Cs$_3$Ag$_2$Cl$_3$Br$_2$ (Fmmm) was studied in DD-r2SCANH, where its calculated maximum bandgap in the neighbourhood of the Fermi energy equals 4.831 eV and its calculated HOMO-LUMO gap equals 4.831 eV.
Within r2SCAN meta-GGA, an Au atom occupying a Sc lattice site (Au$_\text{Sc}$) (8-fold site) in Sc$_5$Ge$_3$ (scandium germanide) (P6$_3$/mcm) (site fraction 1/20) is found to have a near-Fermi-level density of states (DOS, window half-width ≈ 0.4 eV) of 0.564 states/eV per atom.
Mn3Fe2Ge3 (Fmmm) was studied in DFT (PBEsol), where its average volume per atom equals 11.4 A^3/atom.
Within DFT (PBEsol), a (11$\bar{2}$0)-oriented slab of BaMoF$_6$ (barium molybdenum fluoride) (approximately 11 Å thick, indexed in the ordered unit cell, with Br on the outermost F sites) is found to have an avg. NN distance r$_{NN}$ of 2.135 Å, a geometric thickness (center to center of the outermost atoms) of 11.94 Å and a nearest-neighbour separation between a substitutional atom and the host film of 2.471 Å.
Y$_4$GaTeSe$_2$ (P2/m) was studied in r2SCAN meta-GGA, where its a-axis length equals 7.245 Å, its b-axis lattice constant equals 4.135 Å and its c equals 7.347 Å.
Within r2SCAN meta-GGA, a (11$\bar{2}$0) slab of In$_4$AlN$_2$As$_3$ (R3m) (film thickness 3.9 Å) is found to have a conduction band minimum below the vacuum level of 3.47 eV.
Within r2SCAN meta-GGA, a (11$\bar{2}$0) slab of PdPt$_2$NiGe$_2$ (palladium platinum nickel germanide) (P3m1) (film thickness 4.0 Å) is found to have a surface energy of 1.45 J/m^2.
Within r2SCAN meta-GGA, a neutral Co vacancy in MnCoNi6 (C2/m) (32-atom cell, from the pure elements) is found to have an E$_{form}$ of 1.80 eV.
Within r2SCAN+rVV10, a sheet of CaPb2O2Cl2 (C2/m) (1 layer) is found to have a formation enthalpy of -1.93 eV/atom.
A Ba atom occupying a Cs lattice site (Ba$_\text{Cs}$) in Cs$_2$GeAs$_2$ (Ibam) (Ba doping level: 12.5%) was studied in HSE06 hybrid DFT (remark: doubtful: a hybrid seldom loses a moment, so this one has probably kept a false state from its start), where its calculated maximum bandgap in the neighbourhood of the Fermi energy equals 1.180 eV, its calculated HOMO-LUMO gap equals 0.000 eV, its total magnetic moment per cell equals 0.000 Bohr magnetons and its largest local spin magnetic moment μ$_{spin}$ equals 0.000 Bohr magnetons.
A (010) slab of Ti$_4$W intermetallic (P2$_1$/m) (film thickness 4.6 Å) was studied in rev-vdW-DF2, where its near-Fermi-level density of states (DOS, window half-width ≈ 0.2 eV) equals 1.881 states/eV per atom.
Ca substituting for Mg in MgAg2Zn (Fm-3m) (1 in 8) was studied in DFT-LDA, where its near-Fermi-level density of states (DOS, window half-width ≈ 0.4 eV) equals 0.277 states/eV per atom.
The (10-10) surface of Ba2Cu6P3 (P-62m) (20.0 Å film) was studied in DFT (PBEsol) (remark: doubtful: the cells may differ in a second way, such as a distortion that only some of them made, so their differences needn't come from the stated change), where its work function φ equals 2.67 eV.
HfZrTaSe$_6$ (hafnium zirconium tantalum selenide) (R3) was studied in rev-vdW-DF2, where its average volume per atom equals 23.7 A^3/atom.
Within r2SCAN+D3(BJ)-ATM, a (11$\bar{2}$0) slab of HfTaVC$_2$ (hafnium tantalum vanadium carbide) (R3m) (film thickness 6.2 Å) is found to have a surface energy of 3.49 J/m^2.
Within DFT-LDA, a Cd atom occupying an In lattice site (Cd$_\text{In}$) in Mg$_2$NbIn intermetallic (P4/mmm) (site fraction 1/8) (remark: doubtful: it includes the strain energy of another functional's geometry) is found to have an energy of substitution of 0.32 eV.
Within rev-vdW-DF2, HfSHBr (R3m) is found to have a calculated E$_g$^dir of 2.416 eV.
Ba$_2$SrAl$_2$As$_4$ (barium strontium aluminum arsenide) (C2/m) was studied in GAM (remark: doubtful: it includes the strain energy of another functional's geometry), where its formation enthalpy equals -0.40 eV/atom.
Within N12, Y$_2$AuIn$_8$ intermetallic (Cmmm) is found to have a near-Fermi-level density of states (DOS, window half-width ≈ 0.4 eV) of 0.419 states/eV per atom.
A (010) slab of SrMgZn$_2$F$_8$ (strontium magnesium zinc fluoride) (Cmmm) (film thickness 10.6 Å) was studied in r2SCAN meta-GGA, where its conduction band minimum below the vacuum level equals 2.62 eV.
CaY$_2$As$_2$ (calcium yttrium arsenide) (P4/mbm) was studied in r2SCAN+SOC, where its near-Fermi-level density of states (DOS, window half-width ≈ 0.2 eV) equals 0.219 states/eV per atom.
Within r2SCAN meta-GGA, the neutral H interstitial (H$_\text{i}$) in Sc$_3$Ru$_2$Ni intermetallic (P4/mmm) (calculated in a cell of 24 atoms) is found to have a near-Fermi-level density of states (DOS, window half-width ≈ 0.4 eV) of 0.427 states/eV per atom.
Within GW (G0W0@r2SCAN), a (110)-oriented slab of indium monophosphide (~10 Å thick, outermost P replaced by Sb) is found to have a calculated electronic band gap of 1.11 eV.
Within MACE-MPA-0 (machine-learned potential), a neutral Nb vacancy in Nb2RuSi2 (C2/m) (30-atom cell, from the pure elements) (remark: doubtful: it relaxed to a cell whose proportions differ from the given one's by over 8%) is found to have an E$_{form}$ of 1.74 eV.
Within rVV10, 1T-platinum(IV) selenide is found to have an a-axis length of 3.824 Å and a c of 5.167 Å. When it is measured, a = 3.724, c = 5.062 Å (trigonal, C6).
Neutral antisite Rb on the Au sublattice (Rb$_\text{Au}$) in RbMgAuTe$_2$ (rubidium magnesium gold telluride) (C2/m) (30-atom supercell, referenced to the pure elements) was studied in DFT (PBEsol), where its E$_{form}$ equals -1.33 eV.
Within r2SCAN-L, a neutral Sb self-interstitial (Sb$_\text{i}$) in Au$_5$SiSb (P4/mmm) (calculated in a cell of 28 atoms) is found to have a near-Fermi-level density of states (DOS, window half-width ≈ 0.4 eV) of 0.317 states/eV per atom.
Within HSE06 hybrid DFT, the (11-20) surface of Li2TiN2 (P-3m1) (7.6 Å film) is found to have an avg. NN distance r$_{NN}$ of 1.965 Å, a vertical distance between the film's topmost and bottommost nuclei of 6.579 Å and a closest atom–atom distance of 1.902 Å.
A (010) slab of Zr$_3$Pt$_3$ZnAl$_2$ intermetallic (Amm2) (film thickness 6.1 Å) was studied in r2SCAN+SOC, where its work function φ equals 3.79 eV.
Within r2SCAN meta-GGA, a neutral Y vacancy (V$_\text{Y}$) (site 4 of 4) in Y$_8$C$_4$Bi (C2/m) (calculated in a cell of 26 atoms) is found to have a near-Fermi-level density of states (DOS, window half-width ≈ 0.4 eV) of 0.559 states/eV per atom.
Within HSE06 hybrid DFT, a (010)-oriented slab of TiPd intermetallic (approximately 11 Å thick, indexed in the ordered unit cell, with Au on the outermost Pd sites) is found to have a work function φ of 4.64 eV.
A 2D sheet of Hf$_2$PtSe$_3$Te$_3$ (Cm) (2-layer slab) was studied in DFT-LDA (remark: doubtful: the cells may differ in a second way, such as a distortion that only some of them made, so their differences needn't come from the stated change), where its conduction band minimum below the vacuum level equals 4.71 eV.